Relaxed structures from a DFT study of Cu on Sc's site at the coherent twin boundary on (111) in Al3Sc (Pm-3m); a mirror twin

They can include metastable forms, forms that only their symmetry keeps from distorting, and reference structures, such as a clean host or a free molecule. Many lattices were held, and may come from another functional. Learned potentials proposed many of the starting structures, and made any amorphous part.

A periodic cell with the fault and a point defect at one site (126 Al, 1 Cu and 41 Sc atoms), relaxed in r2SCAN:
168
Lattice="8.668 -5.0045 0 0 10.0089 0 0 0 32.944" pbc="T T T"
Sc 5.775 -3.331 1.231
Al 8.664 -3.333 1.236
Al 4.329 -0.833 1.236
Al 7.221 -0.832 1.238
Sc 2.882 1.667 1.231
Sc 8.664 1.67 1.235
Al 1.439 4.172 1.238
Al 4.325 4.175 1.247
Al 2.884 6.676 1.238
Al 1.441 9.174 1.238
Al 5.775 1.666 1.251
Al 7.222 4.173 1.251
Al 7.222 -2.515 3.604
Sc 0.024 0.016 3.597
Al 2.899 0.006 3.604
Sc 5.776 -0.03 3.597
Al 8.651 0.01 3.605
Al 1.452 2.511 3.602
Al 4.335 2.5 3.599
Al 7.194 2.518 3.635
Sc 2.863 5.019 3.599
Al 5.78 5.003 3.599
Al 1.427 7.515 3.605
Al 4.329 7.495 3.602
Cu 5.618 3.428 5.628
Al 5.779 -1.66 5.95
Al 1.437 0.828 5.95
Al 4.369 0.909 5.948
Al 2.948 3.324 5.949
Al 4.373 5.793 5.949
Al 7.175 5.769 5.948
Sc 2.889 -1.668 5.974
Al 7.188 0.913 5.951
Sc -0.001 3.335 5.974
Al 8.581 3.326 5.951
Al 1.453 5.833 5.953
Al 5.783 1.685 8.226
Al 4.357 4.156 8.219
Al 7.21 4.157 8.226
Al 8.634 -3.444 8.277
Sc 5.782 -3.282 8.307
Al 4.41 -0.752 8.277
Al 7.152 -0.753 8.277
Sc 2.843 1.637 8.307
Al 1.558 4.191 8.276
Sc 0.049 6.644 8.307
Al 2.928 6.563 8.276
Al 1.338 9.195 8.277
Sc 2.892 -1.671 10.591
Al 5.781 -1.653 10.639
Al 1.432 0.823 10.639
Al 4.336 0.838 10.631
Al 7.225 0.837 10.631
Sc 0.003 3.334 10.591
Al 2.897 3.331 10.631
Sc 5.781 3.334 10.604
Al 8.666 3.332 10.631
Al 1.462 5.828 10.639
Al 4.342 5.833 10.631
Al 7.22 5.834 10.631
Al 4.337 -2.504 12.979
Al 7.222 -2.504 12.979
Al 2.89 0.001 12.979
Sc 5.78 0.003 12.981
Al 1.447 2.499 12.979
Al 4.334 2.5 12.988
Al 7.226 2.5 12.988
Al 0.002 5.005 12.979
Sc 2.894 5.001 12.981
Al 5.78 5.005 12.988
Sc 8.666 5.001 12.981
Al 1.444 7.504 12.979
Sc 5.779 -3.336 15.35
Al 8.667 -3.338 15.344
Al 4.334 -0.833 15.344
Al 7.222 -0.833 15.344
Sc 2.889 1.667 15.35
Al 5.778 1.668 15.345
Al 1.445 4.17 15.344
Al 4.334 4.17 15.345
Al 7.222 4.17 15.345
Al 2.889 6.671 15.344
Al 1.443 9.175 15.344
Sc 0 6.672 15.35
Sc 2.888 -1.668 17.701
Al 5.777 -1.668 17.708
Sc 8.667 -1.668 17.701
Al 1.443 0.835 17.708
Al 4.333 0.834 17.707
Al 7.221 0.834 17.707
Al 2.888 3.337 17.707
Sc 5.777 3.336 17.704
Al 8.666 3.337 17.707
Al 1.443 5.839 17.708
Al 4.332 5.838 17.707
Al 7.222 5.838 17.707
Sc 8.666 -5.003 20.075
Al 4.33 -2.501 20.067
Al 7.221 -2.5 20.067
Al 2.886 0 20.067
Sc 5.776 0 20.075
Al 8.665 0 20.067
Al 1.44 2.504 20.067
Al 4.332 2.504 20.068
Al 7.219 2.504 20.068
Sc 2.886 5.006 20.075
Al 5.776 5.004 20.068
Al 1.443 7.508 20.067
Sc 5.775 -3.335 22.437
Al 8.664 -3.333 22.419
Al 1.442 -0.834 22.419
Al 4.328 -0.834 22.419
Al 7.221 -0.833 22.419
Sc 2.886 1.669 22.437
Al 5.775 1.671 22.419
Sc 8.664 1.669 22.437
Al 1.439 4.171 22.419
Al 4.331 4.171 22.419
Al 7.218 4.171 22.419
Al 2.886 6.676 22.419
Sc 2.885 -1.667 24.763
Sc 8.664 -1.666 24.763
Al 5.774 -1.581 24.763
Al 1.366 0.793 24.763
Al 4.404 0.793 24.764
Al 7.145 0.794 24.764
Sc 5.774 3.338 24.765
Al 2.885 3.424 24.764
Al 8.663 3.424 24.764
Al 1.514 5.797 24.763
Al 4.256 5.797 24.764
Al 7.293 5.797 24.764
Al 8.663 -3.333 27.108
Al 1.442 -0.833 27.108
Al 4.328 -0.833 27.108
Al 7.22 -0.833 27.108
Sc 2.885 1.67 27.09
Al 5.774 1.673 27.109
Sc 8.663 1.67 27.091
Al 1.439 4.171 27.108
Al 4.332 4.171 27.109
Al 7.216 4.171 27.109
Al 2.885 6.676 27.108
Sc 5.774 6.674 27.09
Al 7.22 -2.5 29.459
Al 2.885 0.001 29.459
Sc 5.775 0.002 29.451
Al 8.663 0.001 29.46
Al 1.439 2.505 29.459
Al 4.33 2.504 29.462
Al 7.218 2.504 29.463
Sc 2.885 5.006 29.452
Al 5.774 5.006 29.462
Sc 8.664 5.006 29.451
Al 1.441 7.509 29.46
Al 4.328 7.509 29.459
Al 7.22 -4.168 31.819
Sc 2.884 -1.666 31.822
Al 5.774 -1.665 31.817
Sc 8.663 -1.666 31.822
Al 1.439 0.835 31.817
Al 4.33 0.835 31.819
Al 7.22 0.836 31.82
Al 2.884 3.338 31.819
Sc 5.775 3.338 31.841
Al 8.664 3.338 31.82
Al 1.441 5.84 31.819
Al 4.329 5.841 31.819

A periodic cell with the fault and a point defect at one site (126 Al, 1 Cu and 41 Sc atoms), relaxed in r2SCAN:
168
Lattice="8.668 -5.0045 0 0 10.0089 0 0 0 32.944" pbc="T T T"
Sc 5.753 -3.321 1.227
Al 4.319 -0.824 1.244
Al 7.216 -0.842 1.236
Al 0.005 1.671 1.23
Sc 2.917 1.685 1.224
Al 5.79 1.672 1.241
Al 1.448 4.159 1.241
Al 4.337 4.181 1.236
Al 7.223 4.164 1.23
Sc 0 6.64 1.224
Al 2.873 6.681 1.244
Al 1.404 -0.811 1.294
Cu 8.406 -4.853 3.229
Al 4.337 -2.504 3.593
Al 7.25 -2.532 3.598
Al 2.811 -0.006 3.601
Sc 5.783 0.001 3.6
Al 1.404 2.428 3.596
Al 4.336 2.498 3.59
Al 7.267 2.575 3.596
Al 0.004 5.005 3.59
Sc 2.891 5 3.6
Al 5.817 4.996 3.598
Al 1.411 7.578 3.601
Al 7.286 -4.206 5.875
Al 5.802 -1.68 5.937
Al 1.405 0.799 5.885
Al 4.325 0.819 5.94
Al 7.228 0.852 5.94
Al 2.876 3.324 5.94
Al 4.356 5.824 5.937
Al 1.453 5.854 5.94
Al 0.011 8.392 5.885
Sc 2.922 -1.687 5.974
Sc 5.758 3.317 5.973
Sc 0.007 3.364 5.973
Sc 5.787 -3.341 8.284
Al 1.372 -0.792 8.285
Al 4.411 -0.794 8.291
Al 7.156 -0.798 8.288
Al 0.007 1.573 8.281
Al 5.787 1.581 8.29
Sc 2.895 1.665 8.29
Al 1.524 4.207 8.29
Al 4.269 4.211 8.288
Al 7.309 4.212 8.281
Al 2.893 6.586 8.291
Sc 0.006 6.669 8.29
Al 7.224 -4.171 10.636
Sc 2.891 -1.669 10.624
Al 5.783 -1.674 10.633
Al 1.452 0.834 10.637
Al 4.335 0.833 10.635
Al 7.23 0.833 10.634
Sc 0.004 3.332 10.623
Al 2.893 3.331 10.634
Sc 5.784 3.335 10.623
Al 1.446 5.838 10.635
Al 4.341 5.838 10.633
Al 0.004 8.335 10.637
Al 4.336 -2.503 12.99
Al 7.223 -2.504 12.989
Sc 0.001 -0.001 12.988
Al 2.891 0.001 12.989
Sc 5.78 -0.001 12.978
Al 1.448 2.501 12.989
Al 4.336 2.502 12.99
Al 7.226 2.5 12.989
Al 0.002 5.003 12.99
Sc 2.891 5.003 12.978
Al 5.78 5.005 12.989
Al 1.445 7.505 12.989
Sc 5.777 -3.336 15.35
Al 1.443 -0.833 15.349
Al 4.335 -0.833 15.348
Al 7.221 -0.833 15.348
Al -0.001 1.667 15.349
Al 5.778 1.666 15.348
Al 1.446 4.172 15.348
Al 4.332 4.171 15.348
Al 7.224 4.171 15.349
Al 2.889 6.671 15.348
Sc 2.888 1.669 15.35
Sc 8.667 1.669 15.35
Al 7.222 -4.17 17.709
Sc 2.887 -1.667 17.707
Al 5.776 -1.666 17.708
Sc 8.665 -1.666 17.706
Al 1.441 0.835 17.709
Al 4.333 0.835 17.708
Al 7.22 0.835 17.708
Al 2.887 3.339 17.708
Sc 5.775 3.338 17.706
Al 8.666 3.339 17.709
Al 1.444 5.839 17.708
Al 4.331 5.839 17.708
Sc 8.664 -5.002 20.076
Al 4.329 -2.5 20.068
Al 7.222 -2.499 20.068
Al 2.885 0 20.069
Sc 5.775 0.002 20.076
Al 8.664 0.001 20.069
Al 1.439 2.505 20.068
Al 4.332 2.505 20.069
Al 7.218 2.505 20.068
Sc 2.885 5.007 20.076
Al 5.775 5.005 20.068
Al 1.443 7.51 20.069
Sc 5.774 -3.334 22.437
Al 8.664 -3.331 22.419
Al 1.443 -0.833 22.419
Al 4.328 -0.832 22.419
Al 7.221 -0.832 22.419
Sc 2.885 1.671 22.437
Al 5.774 1.672 22.419
Sc 8.663 1.671 22.437
Al 1.439 4.172 22.419
Al 4.331 4.172 22.419
Al 7.217 4.172 22.419
Al 2.885 6.677 22.419
Al 7.293 -4.211 24.764
Sc 2.884 -1.665 24.764
Sc 8.663 -1.666 24.764
Al 5.774 -1.58 24.763
Al 1.365 0.794 24.763
Al 4.404 0.794 24.763
Al 7.144 0.794 24.763
Sc 5.774 3.339 24.764
Al 2.885 3.425 24.763
Al 8.663 3.425 24.763
Al 1.515 5.798 24.763
Al 4.255 5.798 24.763
Sc 5.773 -3.333 27.088
Al 8.663 -3.333 27.11
Al 1.441 -0.832 27.111
Al 4.328 -0.832 27.107
Al 7.22 -0.832 27.106
Sc 2.884 1.671 27.087
Al 5.774 1.672 27.107
Sc 8.663 1.671 27.087
Al 1.439 4.172 27.107
Al 4.331 4.173 27.106
Al 7.218 4.173 27.11
Al 2.884 6.677 27.107
Sc 8.665 -5.003 29.469
Al 4.328 -2.498 29.458
Al 7.219 -2.498 29.457
Al 2.887 0 29.459
Sc 5.775 0.002 29.45
Al 8.664 0.002 29.455
Al 1.44 2.507 29.457
Al 4.33 2.505 29.455
Al 7.217 2.504 29.457
Sc 2.885 5.007 29.45
Al 5.772 5.006 29.457
Al 1.443 7.509 29.459
Al 7.214 -4.165 31.823
Sc 2.881 -1.664 31.827
Al 5.772 -1.662 31.819
Sc 8.664 -1.663 31.817
Al 1.444 0.838 31.831
Al 4.333 0.833 31.819
Al 7.217 0.834 31.817
Al 2.887 3.342 31.817
Sc 5.772 3.337 31.817
Al 8.665 3.335 31.831
Al 1.445 5.84 31.819
Al 4.325 5.842 31.819

A periodic cell with the fault and a point defect at one site (126 Al, 1 Cu and 41 Sc atoms), relaxed in r2SCAN:
168
Lattice="8.668 -5.0045 0 0 10.0089 0 0 0 32.944" pbc="T T T"
Cu 2.874 1.359 1.091
Sc 5.783 -3.333 1.231
Al 1.453 -0.81 1.239
Al 4.326 -0.806 1.24
Al 7.224 -0.829 1.234
Al 0.078 1.673 1.236
Al 5.699 1.673 1.237
Sc 8.665 1.671 1.231
Al 1.489 4.109 1.239
Al 4.292 4.107 1.24
Al 7.224 4.175 1.234
Al 2.891 6.671 1.238
Al 2.893 0.046 3.529
Al 1.491 2.488 3.522
Al 4.296 2.488 3.524
Al 4.346 -2.484 3.587
Al 7.239 -2.513 3.588
Sc 5.817 -0.015 3.607
Al 7.215 2.492 3.589
Al 0.02 5.008 3.587
Sc 2.893 5.048 3.609
Al 5.766 5.008 3.587
Sc 8.638 4.989 3.606
Al 1.44 7.524 3.587
Al 7.225 -4.163 5.94
Al 5.783 -1.669 5.94
Al 1.447 0.837 5.918
Al 4.342 0.837 5.918
Al 7.231 0.841 5.94
Al 2.894 3.344 5.92
Al 1.446 5.844 5.942
Al 4.343 5.844 5.942
Al 0.005 8.34 5.94
Sc 2.894 -1.665 5.955
Sc 0.004 3.341 5.958
Sc 5.785 3.342 5.959
Sc 5.784 -3.334 8.283
Al 1.376 -0.79 8.282
Al 4.412 -0.79 8.282
Al 7.154 -0.79 8.285
Al 0.005 1.584 8.282
Al 5.783 1.584 8.282
Sc 2.895 1.671 8.257
Al 1.523 4.216 8.283
Al 4.265 4.216 8.283
Al 7.302 4.215 8.285
Al 2.894 6.592 8.285
Sc 0.005 6.675 8.284
Al 7.228 -4.17 10.625
Sc 2.894 -1.669 10.613
Al 5.782 -1.667 10.625
Al 1.45 0.835 10.622
Al 4.336 0.835 10.622
Al 7.226 0.835 10.625
Sc 0.003 3.337 10.611
Al 2.893 3.335 10.622
Sc 5.784 3.337 10.611
Al 1.449 5.838 10.625
Al 4.338 5.838 10.625
Al 0.005 8.342 10.625
Al 4.337 -2.505 12.981
Al 7.225 -2.505 12.981
Sc 0.003 -0.002 12.972
Al 2.891 -0.001 12.978
Sc 5.78 -0.002 12.972
Al 1.448 2.5 12.978
Al 4.335 2.5 12.978
Al 7.226 2.5 12.981
Al 0.002 5.004 12.981
Sc 2.892 5.002 12.972
Al 5.781 5.004 12.981
Al 1.446 7.504 12.981
Al 4.335 -0.838 15.342
Al 7.222 -0.837 15.342
Al 0 1.664 15.342
Sc 2.889 1.664 15.342
Al 5.779 1.664 15.342
Al 1.445 4.167 15.342
Al 4.334 4.167 15.342
Al 7.225 4.168 15.342
Sc 0 6.669 15.346
Al 2.889 6.668 15.342
Sc 5.779 6.669 15.346
Al 1.444 9.171 15.342
Al 5.776 -1.671 17.705
Sc 8.665 -1.672 17.701
Al 1.442 0.829 17.704
Al 4.333 0.829 17.704
Al 7.22 0.829 17.705
Al 2.887 3.333 17.704
Sc 5.777 3.332 17.701
Al 8.666 3.334 17.704
Al 1.444 5.833 17.704
Al 4.331 5.833 17.705
Al 7.223 5.833 17.704
Sc 2.887 8.335 17.702
Al 7.221 -2.506 20.068
Al 2.886 -0.007 20.065
Sc 5.774 -0.005 20.073
Al 8.664 -0.006 20.067
Al 1.439 2.499 20.065
Al 4.333 2.499 20.066
Al 7.218 2.499 20.068
Sc 2.885 5 20.073
Al 5.775 4.999 20.067
Sc 8.664 5 20.073
Al 1.442 7.503 20.068
Al 4.329 7.503 20.068
Al 8.664 -3.338 22.418
Al 4.327 -0.838 22.418
Al 7.219 -0.838 22.418
Sc 2.884 1.664 22.433
Al 5.773 1.667 22.419
Sc 8.663 1.665 22.442
Al 1.439 4.166 22.418
Al 4.331 4.166 22.418
Al 7.218 4.167 22.418
Al 2.885 6.67 22.418
Sc 5.774 6.669 22.442
Al 1.442 9.171 22.418
Sc 8.66 -1.669 24.761
Al 5.771 -1.581 24.766
Al 1.374 0.794 24.77
Al 4.396 0.794 24.77
Al 7.14 0.79 24.766
Sc 5.776 3.336 24.762
Al 2.885 3.411 24.77
Al 8.666 3.423 24.766
Al 1.516 5.79 24.766
Al 4.253 5.79 24.766
Al 7.297 5.794 24.766
Sc 2.884 8.336 24.762
Al 8.665 -3.333 27.111
Al 4.327 -0.835 27.112
Al 7.22 -0.835 27.107
Sc 2.885 1.669 27.131
Al 5.773 1.671 27.112
Sc 8.664 1.668 27.09
Al 1.439 4.168 27.112
Al 4.332 4.168 27.112
Al 7.219 4.17 27.107
Al 2.885 6.673 27.108
Sc 5.774 6.672 27.09
Al 1.444 9.174 27.111
Sc 8.665 -5.003 29.457
Al 4.331 -2.501 29.463
Al 7.221 -2.501 29.46
Al 2.887 -0.005 29.483
Sc 5.775 0.002 29.458
Al 8.667 0.001 29.462
Al 1.438 2.508 29.486
Al 4.335 2.508 29.486
Al 7.22 2.503 29.461
Sc 2.887 5.005 29.458
Al 5.774 5.006 29.462
Al 1.442 7.507 29.463
Al 7.236 -4.157 31.828
Al 5.763 -1.662 31.825
Sc 8.634 -1.644 31.817
Al 7.208 0.848 31.829
Sc 5.811 3.36 31.817
Al 1.442 5.823 31.828
Al 4.335 5.823 31.828
Al 0.013 8.346 31.825
Sc 2.888 8.307 31.82
Al 1.461 0.853 31.862
Al 4.313 0.855 31.865
Al 2.889 3.294 31.897
